Calculated properties

Q: What does DFT (r2SCAN) give for Ba₆O₁₈Sc₂W₃ in R3̄m?
A: The vibrational Helmholtz free energy at 50 K is 58 meV per atom, the vibrational Helmholtz free energy at 100 K is 56 meV per atom, the vibrational Helmholtz free energy at 200 K is 44 meV per atom, the vibrational Helmholtz free energy at 298 K is 24 meV per atom, the vibrational Helmholtz free energy at 600 K is -75 meV per atom and the vibrational Helmholtz free energy at 1000 K is -263 meV per atom.

Q: What does r2SCAN+rVV10 give for H₂Ra₂Te in I4/mmm?
A: The vibrational Helmholtz free energy at 50 K is 62 meV per atom, the vibrational Helmholtz free energy at 100 K is 55 meV per atom, the vibrational Helmholtz free energy at 200 K is 32 meV per atom, the vibrational Helmholtz free energy at 298 K is 0.0 meV per atom, the vibrational Helmholtz free energy at 600 K is -131 meV per atom and the vibrational Helmholtz free energy at 1000 K is -359 meV per atom.

Q: What does r2SCAN+rVV10 give for Ga₂STe₂ in Cc?
A: The vibrational Helmholtz free energy at 50 K is 28 meV per atom, the vibrational Helmholtz free energy at 100 K is 23 meV per atom, the vibrational Helmholtz free energy at 200 K is -1 meV per atom, the vibrational Helmholtz free energy at 298 K is -35 meV per atom, the vibrational Helmholtz free energy at 600 K is -183 meV per atom and the vibrational Helmholtz free energy at 1000 K is -438 meV per atom.

Task: estimate the DFT (r2SCAN) result for AgCoCr₄Se₈ in F4̄3m.
Answer: vibrational Helmholtz free energy at 50 K 31 meV per atom, vibrational Helmholtz free energy at 100 K 27 meV per atom, vibrational Helmholtz free energy at 200 K 8 meV per atom, vibrational Helmholtz free energy at 298 K -21 meV per atom, vibrational Helmholtz free energy at 600 K -155 meV per atom and vibrational Helmholtz free energy at 1000 K -392 meV per atom

Task: estimate the DFT (r2SCAN) result for O₃SiSn in P2/c.
Answer: vibrational Helmholtz free energy at 50 K 80 meV per atom, vibrational Helmholtz free energy at 100 K 77 meV per atom, vibrational Helmholtz free energy at 200 K 67 meV per atom, vibrational Helmholtz free energy at 298 K 49 meV per atom, vibrational Helmholtz free energy at 600 K -37 meV per atom and vibrational Helmholtz free energy at 1000 K -205 meV per atom

Task: estimate the r2SCAN+rVV10 result for As₂O₆S in P2₁2₁2.
Answer: vibrational Helmholtz free energy at 50 K 82 meV per atom, vibrational Helmholtz free energy at 100 K 80 meV per atom, vibrational Helmholtz free energy at 200 K 68 meV per atom, vibrational Helmholtz free energy at 298 K 51 meV per atom, vibrational Helmholtz free energy at 600 K -37 meV per atom and vibrational Helmholtz free energy at 1000 K -205 meV per atom

Task: estimate the DFT (r2SCAN) result for Ag₂GeIn₂O₆ in C2/m.
Answer: vibrational Helmholtz free energy at 50 K 60 meV per atom, vibrational Helmholtz free energy at 100 K 57 meV per atom, vibrational Helmholtz free energy at 200 K 45 meV per atom, vibrational Helmholtz free energy at 298 K 24 meV per atom, vibrational Helmholtz free energy at 600 K -75 meV per atom and vibrational Helmholtz free energy at 1000 K -262 meV per atom

Q: What does r2SCAN+U give for LiMnBO3 in P-6?
A: The vibrational Helmholtz free energy at 50 K is 92 meV per atom, the vibrational Helmholtz free energy at 100 K is 91 meV per atom, the vibrational Helmholtz free energy at 200 K is 84 meV per atom, the vibrational Helmholtz free energy at 298 K is 71 meV per atom, the vibrational Helmholtz free energy at 600 K is 1 meV per atom and the vibrational Helmholtz free energy at 1000 K is -145 meV per atom.

Q: What does DFT (r2SCAN) give for Ag2GaAlO4 in P-3m1?
A: The vibrational Helmholtz free energy at 50 K is 66 meV per atom, the vibrational Helmholtz free energy at 100 K is 64 meV per atom, the vibrational Helmholtz free energy at 200 K is 55 meV per atom, the vibrational Helmholtz free energy at 298 K is 38 meV per atom, the vibrational Helmholtz free energy at 600 K is -49 meV per atom and the vibrational Helmholtz free energy at 1000 K is -221 meV per atom.

Q: What does DFT (r2SCAN) give for PrRuSi₂ in P2₁/m?
A: The vibrational Helmholtz free energy at 50 K is 42 meV per atom, the vibrational Helmholtz free energy at 100 K is 39 meV per atom, the vibrational Helmholtz free energy at 200 K is 25 meV per atom, the vibrational Helmholtz free energy at 298 K is 2 meV per atom, the vibrational Helmholtz free energy at 600 K is -112 meV per atom and the vibrational Helmholtz free energy at 1000 K is -322 meV per atom.

Q: What does r2SCAN+U give for NiO₆Si₂Sr in C2/c?
A: The vibrational Helmholtz free energy at 50 K is 85 meV per atom, the vibrational Helmholtz free energy at 100 K is 84 meV per atom, the vibrational Helmholtz free energy at 200 K is 77 meV per atom, the vibrational Helmholtz free energy at 298 K is 63 meV per atom, the vibrational Helmholtz free energy at 600 K is -11 meV per atom and the vibrational Helmholtz free energy at 1000 K is -161 meV per atom.

Task: estimate the r2SCAN+U result for Ca₂MnO₆W in R3.
Answer: vibrational Helmholtz free energy at 50 K 62 meV per atom, vibrational Helmholtz free energy at 100 K 60 meV per atom, vibrational Helmholtz free energy at 200 K 51 meV per atom, vibrational Helmholtz free energy at 298 K 33 meV per atom, vibrational Helmholtz free energy at 600 K -57 meV per atom and vibrational Helmholtz free energy at 1000 K -234 meV per atom

Task: estimate the DFT (r2SCAN) result for CaZnGe2N4 in I-4.
Answer: vibrational Helmholtz free energy at 50 K 73 meV per atom, vibrational Helmholtz free energy at 100 K 72 meV per atom, vibrational Helmholtz free energy at 200 K 63 meV per atom, vibrational Helmholtz free energy at 298 K 48 meV per atom, vibrational Helmholtz free energy at 600 K -34 meV per atom and vibrational Helmholtz free energy at 1000 K -196 meV per atom

Q: What does r2SCAN+rVV10 give for C₁₀H₂₂MgO₂ in C2/c?
A: The vibrational Helmholtz free energy at 50 K is 238 meV per atom, the vibrational Helmholtz free energy at 100 K is 237 meV per atom, the vibrational Helmholtz free energy at 200 K is 232 meV per atom, the vibrational Helmholtz free energy at 298 K is 224 meV per atom, the vibrational Helmholtz free energy at 600 K is 183 meV per atom and the vibrational Helmholtz free energy at 1000 K is 95 meV per atom.

Task: estimate the DFT (r2SCAN) result for H₈O₈SnSr₂ in P2₁/c.
Answer: vibrational Helmholtz free energy at 50 K 164 meV per atom, vibrational Helmholtz free energy at 100 K 162 meV per atom, vibrational Helmholtz free energy at 200 K 155 meV per atom, vibrational Helmholtz free energy at 298 K 142 meV per atom, vibrational Helmholtz free energy at 600 K 73 meV per atom and vibrational Helmholtz free energy at 1000 K -63 meV per atom

Task: estimate the DFT (r2SCAN) result for Al₄Sr in I4/mmm.
Answer: vibrational Helmholtz free energy at 50 K 38 meV per atom, vibrational Helmholtz free energy at 100 K 35 meV per atom, vibrational Helmholtz free energy at 200 K 20 meV per atom, vibrational Helmholtz free energy at 298 K -6 meV per atom, vibrational Helmholtz free energy at 600 K -126 meV per atom and vibrational Helmholtz free energy at 1000 K -344 meV per atom

Task: estimate the DFT (r2SCAN) result for AgF₄Na in I4/mcm.
Answer: vibrational Helmholtz free energy at 50 K 47 meV per atom, vibrational Helmholtz free energy at 100 K 45 meV per atom, vibrational Helmholtz free energy at 200 K 30 meV per atom, vibrational Helmholtz free energy at 298 K 7 meV per atom, vibrational Helmholtz free energy at 600 K -105 meV per atom and vibrational Helmholtz free energy at 1000 K -311 meV per atom

Task: estimate the r2SCAN+U result for BaCo₂O₇Si₂ in C2/c.
Answer: vibrational Helmholtz free energy at 50 K 78 meV per atom, vibrational Helmholtz free energy at 100 K 76 meV per atom, vibrational Helmholtz free energy at 200 K 66 meV per atom, vibrational Helmholtz free energy at 298 K 49 meV per atom, vibrational Helmholtz free energy at 600 K -37 meV per atom and vibrational Helmholtz free energy at 1000 K -203 meV per atom

Q: What does r2SCAN+rVV10 give for HgSSn in P2₁/m?
A: The vibrational Helmholtz free energy at 50 K is 17 meV per atom, the vibrational Helmholtz free energy at 100 K is 7 meV per atom, the vibrational Helmholtz free energy at 200 K is -28 meV per atom, the vibrational Helmholtz free energy at 298 K is -74 meV per atom, the vibrational Helmholtz free energy at 600 K is -260 meV per atom and the vibrational Helmholtz free energy at 1000 K is -567 meV per atom.

Task: estimate the DFT (r2SCAN) result for Ho₂S₄Zn in Pnma.
Answer: vibrational Helmholtz free energy at 50 K 34 meV per atom, vibrational Helmholtz free energy at 100 K 30 meV per atom, vibrational Helmholtz free energy at 200 K 12 meV per atom, vibrational Helmholtz free energy at 298 K -17 meV per atom, vibrational Helmholtz free energy at 600 K -148 meV per atom and vibrational Helmholtz free energy at 1000 K -381 meV per atom

Task: estimate the DFT (r2SCAN) result for As₃LaZn₃ in Pnma.
Answer: vibrational Helmholtz free energy at 50 K 25 meV per atom, vibrational Helmholtz free energy at 100 K 20 meV per atom, vibrational Helmholtz free energy at 200 K -4 meV per atom, vibrational Helmholtz free energy at 298 K -38 meV per atom, vibrational Helmholtz free energy at 600 K -188 meV per atom and vibrational Helmholtz free energy at 1000 K -446 meV per atom

Q: What does DFT (r2SCAN) give for Al₆Mn in Cmcm?
A: The vibrational Helmholtz free energy at 50 K is 46 meV per atom, the vibrational Helmholtz free energy at 100 K is 45 meV per atom, the vibrational Helmholtz free energy at 200 K is 34 meV per atom, the vibrational Helmholtz free energy at 298 K is 13 meV per atom, the vibrational Helmholtz free energy at 600 K is -89 meV per atom and the vibrational Helmholtz free energy at 1000 K is -283 meV per atom.

Task: estimate the DFT (r2SCAN) result for TeZr₂ in Pnma.
Answer: vibrational Helmholtz free energy at 50 K 27 meV per atom, vibrational Helmholtz free energy at 100 K 23 meV per atom, vibrational Helmholtz free energy at 200 K 2 meV per atom, vibrational Helmholtz free energy at 298 K -29 meV per atom, vibrational Helmholtz free energy at 600 K -170 meV per atom and vibrational Helmholtz free energy at 1000 K -417 meV per atom

Q: What does r2SCAN+rVV10 give for BaINSr in R3̄m?
A: The vibrational Helmholtz free energy at 50 K is 25 meV per atom, the vibrational Helmholtz free energy at 100 K is 18 meV per atom, the vibrational Helmholtz free energy at 200 K is -7 meV per atom, the vibrational Helmholtz free energy at 298 K is -43 meV per atom, the vibrational Helmholtz free energy at 600 K is -198 meV per atom and the vibrational Helmholtz free energy at 1000 K is -464 meV per atom.